Within our DFT code (PBE-D3), germyldimethylamine at a process temperature of 120 °C is found to have a saddle energy on oxide of 0.00 eV, a reaction energy on oxide of -0.33 eV, a log10 of the selectivity for oxide of 7.18 and a log10 of the slower surface's coated share of -6.66. Within PBEsol, BaPd$_{2}$Ga$_{2}$ (I4/mmm, no. 139) is found to have a formation energy of -0.67 eV/atom. Within r2SCAN, ZrTi2Ga (Amm2) is found to have a density of 5.85 g/cm³, a cohesive energy of 4.80 eV/atom and a states at Fermi level of 0.726 per eV per atom. Ba2Rh3Ir (R-3m) was studied in PBEsol, where its volume equals 19.5 Å³/atom. a GaAs–GaP alloy (10% GaP) with magnesium and tellurium doping levels of 10^18.85 and 10^18.8 cm⁻³, respectively, grown at 1000 °C (anion share 0.5, hydrogen pressure 10^−1 bar) and post-annealed at 475 °C was studied in VASP (PBEsol), where its log10 of the holes per cm³ equals 17.89 and its supersaturation equals -0.167 eV. Within PBE, the (110) La$_{3}$In surface (Fm$\bar{3}$m, no. 225) is found to have a work function of 3.09 eV. Within r2SCAN, Rh4Ge2SbP (Pm) is found to have a formation energy of -0.61 eV/atom. YBi2TcO8 (C2/m) was studied in r2SCAN, where its formation energy equals -1.97 eV/atom. Ni9Zn2B8 (C2/m) was studied in r2SCAN, where its density equals 7.55 g/cm³, its energy above competing phases equals 16 meV/atom, its cohesive energy equals 5.21 eV/atom and its states at Fermi level equals 0.29 per eV per atom. Within PBEsol, tetragonal Cu2 Si2 Sm1 (I4/mmm) (remark: 4f levels left out) is found to have a theoretical band gap of 0.00 eV. The (211) surface of YAl (Pm-3m) was studied in r2SCAN+rVV10, where its surface energy equals 1.41 J/m2. Within r2SCAN, ZrO2: monoclinic ZrO2 with 2 Al and 1 Cl added, and 2 Zr removed, in charge state −1, structure d420bc is found to have an energy from the start of -1.90 eV. Within r2SCAN, HfCu4Al8 (I4/mmm) is found to have a formation energy of -0.25 eV/atom. Within r2SCAN, Ta$_{2}$Ni$_{3}$Si Laves phase is found to have a theoretical band gap of 0.00 eV. the (001) BaAcAg$_{2}$ surface (P2$_{1}$/m, no. 11) was studied in r2SCAN, where its surface energy equals 0.50 J/m2. MgTlBi (Pnma, no. 62) was studied in r2SCAN, where its density equals 8.00 g/cm³, its energy above competing phases equals -16 meV/atom and its cohesive energy equals 2.24 eV/atom. Within HSE06, Pr$_{2}$Ti$_{2}$O$_{5}$S$_{2}$ (I4/mmm, no. 139) (remark: 4f moments left out) is found to have a magnetic moment of 0.00 μB/atom. Within r2SCAN, Ca$_{2}$BeGe$_{2}$O$_{7}$ (P$\bar{4}$2$_{1}$m, no. 113) is found to have a volume of 12.3 Å³/atom. H/Ge$_{1}$Si$_{1}$Ge$_{3}$/H under 0.35% tensile strain at an electron density of 1.5×10¹³ cm⁻² was studied in VASP (PBE, rigid bands), where its Stark shift of the gap equals -116 meV. Mg$_{7}$(HPO$_{4}$)$_{4}$(PO$_{4}$)$_{2}$ (P$\bar{1}$, no. 2) was studied in DD-r2SCANH, where its excess of the least direct gap over the band gap by DD-r2SCANH equals 0.11 eV. Pt$_{17}$Ag$_{8}$Ge$_{3}$ (R32, no. 155) was studied in r2SCAN+rVV10, where its magnetic moment equals 0.00 μB/atom. Within r2SCAN, AcIrSi (I4$_{1}$md, no. 109) is found to have a volume of 23.2 Å³/atom. Within RPBE, Rh$_{3}$In/Os(0001) under +2% strain at 110 °C and 10000 Pa is found to have a lowest exchange energy with the second layer of 1.20 eV and a barrier of O + H of 1.30 eV. Within r2SCAN, the (100) rock-salt HfN surface (Fm$\bar{3}$m, no. 225) is found to have a work function of 2.11 eV. Measurements on HfN (Fm-3m) find a work function of 3.7 eV. Within HSE06, NdTmS3 (Cmcm) (remark: 4f levels left out) is found to have a theoretical band gap of 1.44 eV. ATO-framework AlAsO$_{4}$ at T = 250 K and P = 2.5 bar was studied in PBE-D3(BJ), where its energy above the quartz form equals 10.9 kJ/mol per T. Within r2SCAN+rVV10, LuInSe$_{2}$ (R$\bar{3}$m, no. 166) is found to have a bulk modulus of 45 GPa, a shear modulus of 27 GPa and a Young's modulus of 67 GPa. Sr$_{6}$Ni$_{4}$Ga$_{2}$O$_{17}$ (P$\bar{6}$, no. 174) was studied in r2SCAN+U, where its volume equals 12.8 Å³/atom. Within r2SCAN+rVV10, the (0001) TlZrTe$_{2}$ surface (R$\bar{3}$m, no. 166) (alternative slab cut) is found to have a surface energy of 0.37 J/m2. BeWO$_{4}$ (I$\bar{4}$, no. 82) was studied in rev-vdW-DF2, where its volume equals 19.4 Å³/atom. Within HSE06 (33% exact exchange in cubic BN) defect energies in mass action, BAs, doped with 10^19.25 cm⁻³ Be, grown at 850 °C with anion share 1 (remark: an upper limit) is found to have a log10 of the compensating charge per cm³ of 12. BaIr$_{6}$B$_{3}$ (P$\bar{6}$m2, no. 187) was studied in r2SCAN, where its formation energy equals -0.12 eV/atom.